Computed values

SrCuAs (P63/mmc, no. 194); r²SCAN; electric field gradient (EFG) Vzz at strontium nuclei -1.87 ×10²¹ V/m²; EFG asymmetry (Sr) 0.00; Sr quadrupolar coupling constant CQ (absolute value) 13.8 MHz; highest Sr NQR frequency 2.30 MHz; electric field gradient (EFG) Vzz at copper nuclei 10.8 ×10²¹ V/m²; EFG asymmetry (Cu) 0.00